compound & case & functional & remark & result \\
\hline
(2×1)-reconstructed Si(100) surface with one Si–OH and one Si–H per dimer, all Si–OH on the same side of the row & F atom (in a molecule with no bond to the surface; bonded to H; accepting an H bond from O, donating an H bond to O) of intact adsorbed HF, 0.85 nm⁻² coverage & PBEsol ΔSCF on r²SCAN+rVV10 geometries & the surface is metastable, as it has a lower form & F 1s core-level binding energy (CLBE, from the surface's pre-adsorption vacuum level, aligned to one measured peak) 690.83 eV \\
fluorinated ZnO(10-10) surface of wurtzite, 11.9 F per nm² & F atom (in FXe; bonded to Xe) of reacted XeF2 (split into FXe (on O) and F (on Zn)), 0.75 nm⁻² coverage & PBEsol ΔSCF on r²SCAN+rVV10 geometries & its lab check passed, but had no case like this; the surface is metastable, as it has a lower form; other products may be lower; less sure, as electrons probably drifted into a level that the hole pulls down & F 1s core-level binding energy (CLBE, from the surface's pre-adsorption vacuum level, aligned to one measured peak) 689.94 eV \\
F/a-HfO2 at 6.7 F atoms nm⁻² & surface F atom (bonded to Hf; accepting an H bond from O; 1.6 Å below the adsorbate-free surface's top heavy atom) beside intact adsorbed H2O, 0.84 nm⁻² coverage & r²SCAN ΔSCF on r²SCAN+rVV10 geometries & its lab check passed, but had no case like this; one small patch, and a learned potential made the glass; the surface is metastable, as it has a lower form; a bond of the surface opens & F 1s core-level binding energy (CLBE, from the surface's pre-adsorption vacuum level, aligned to one measured peak) 690.93 eV \\
adsorbate-free W (110) facet & F atom (in F4W; bonded to W, and to W of the surface; F-W 1.99 Å, F-surface W 2.12 Å) of the adsorbed product of the step WF5* → WF4* + F* (earlier: WF6 dissociates at its bond to F), 0.88 nm⁻² coverage & RPBE ΔSCF on r²SCAN+rVV10 geometries & its lab check passed, but had no case like this; the product may have lower forms & binding energy of the F 1s photoemission line (zero at the Fermi level, calibrated using one measured line) 685.16 eV \\
bare Ru(0001) & F atom (bonded to Ti, and to Ru of the surface; F-Ti 1.93 Å, F-surface Ru 2.19 Å; one of 2 alike) of intact adsorbed TiF4, coverage 0.99 per nm² & r²SCAN ΔSCF on r²SCAN+rVV10 geometries & its lab check passed, but had no case like this & binding energy of the F 1s photoemission line (zero at the Fermi level, calibrated using one measured line) 683.74 eV \\